- PtPd2Ni5Ge8 (space group Pm, #6), ruthenium incorporated on the palladium sublattice (Ru_Pd) (next to 6 Ge, 2 Ni and 2 Pt), sublattice concentration 1/4: PBEsol density of states within about 0.4 eV of the Fermi level 0.315 states/eV per atom
- YScCuS2Te2O14 (space group P1): PBEsol energy of formation -1.88 eV/atom
- Sc2IrCrO8 (space group Cmmm, #65), neutral vacancy on the oxygen sublattice (V_O) (next to 1 Cr and 2 Sc), supercell of 24 atoms: PBEsol density of states within about 0.4 eV of the Fermi level 0.473 states/eV per atom, spin polarisation near the Fermi level 5.56 %, net spin moment of the cell 3.891 μB, largest spin moment on one atom 1.379 μB
- Fe2Zr3Si4 (space group C2/m, #12), (010) face, film thickness 5.8 Å: LDA density of states within about 0.2 eV of the Fermi level 0.827 states/eV per atom, spin polarisation near the Fermi level -24.55 %, largest spin moment on one atom 2.208 μB
- Pd2CuIn (space group P3m1, #156), (11-20) face, film thickness 5.8 Å: HSE06 density of states within about 0.2 eV of the Fermi level 0.372 states/eV per atom
- In2SbSe (space group P4/mmm, #123): PBEsol energy of formation -0.25 eV/atom
- V3C (space group Pmmn, #59), (100) face, film thickness 6.2 Å: PBEsol net moment 0.25 μB/atom
- LaRh2P2 (space group I4/mmm, #139): PBEsol lowest optical phonon at the zone centre (negative if imaginary) 94.35 cm⁻¹
- La2RhAl4Ge2 (space group I4/mmm, #139), (100) face, film thickness 6.4 Å: N12 work function 3.39 eV
- MnGaGe (space group P4/nmm): r2SCAN density of states within about 0.4 eV of the Fermi level 0.455 states/eV per atom, spin polarisation near the Fermi level -21.28 %, largest spin moment on one atom 3.369 μB; vs expt.: ordered moment = 1.66 μB (Cu2Sb type, for Mn, M(I) site)
- Ag2V2TiS6 (space group C2/m): PBEsol density of states within about 0.4 eV of the Fermi level 0.546 states/eV per atom
- KPtF6, slab cut parallel to the (11-20) plane, approximately 7 Å thick, with N on the outermost F sites: AM05 work function 6.82 eV
- NiCu2Sn4 (space group C2/m, #12): PBEsol lattice constant a 7.252 Å, lattice constant b 4.184 Å, lattice constant c 9.151 Å, density 8.192 g/cm³, mean distance to the nearest neighbour 2.566 Å, mean distance from Sn to its 6 nearest neighbours 2.758 Å
- Ge7SSe3Te3 (space group Cm, #8), antimony incorporated on the germanium sublattice (Sb_Ge) (site 2 of 7), sublattice concentration 1/28: PBEsol substitution energy 0.81 eV
- In3Sn (space group I4/mmm, #139), (100) face, film thickness 9.4 Å: optB88-vdW (remark: doubtful: it includes the strain energy of another functional's geometry) surface energy 0.43 J/m2
- RbAgF2 (space group R-3m, #166), (11-20) face, film thickness 12.3 Å: HSEsol+SOC (remark: doubtful: it includes the strain energy of another functional's geometry) surface energy 0.15 J/m2
- ZrI2, bromine incorporated on the iodine sublattice (Br_I) (site 1 of 2) in a sheet, sublattice concentration 1/24: LDA (remark: doubtful: it includes the strain energy of another functional's geometry) substitution energy -0.49 eV
- Ni7Cu5 (space group Pmm2, #25): r2SCAN net moment 0.32 μB/atom
- ZrCo4P2 (space group P42/mnm, #136): PBEsol elastic constant C13 170.5 GPa, elastic constant C33 403.7 GPa, elastic constant C44 128.9 GPa, largest spin moment on one atom 0.250 μB, Poisson's ratio (Hill average) 0.295, longitudinal speed of sound in a polycrystal 7.062 km/s
- Ag3In (space group I4/mmm, #139): PBEsol (remark: doubtful: the k-mesh, or the interpolation on it, may be too coarse) density of states within about 0.4 eV of the Fermi level 0.300 states/eV per atom
- TiNiPdSiGe (space group Imm2): PET-OMat-S (machine-learned potential) volume 14.8 Å³/atom
- Al3NP2 (space group P63mc, #186): PBEsol calculated gap between filled and empty levels 0.044 eV
- Pd8ZnIn2 (space group C2/m, #12): PET-OMat-S (machine-learned potential) bulk modulus 137 GPa
- Ti3IrCo2 (space group P4/mmm, #123), neutral interstitial carbon (C_i), 24-atom cell, μi = μi(pure element): PET-OMat-S (machine-learned potential) defect formation energy -0.65 eV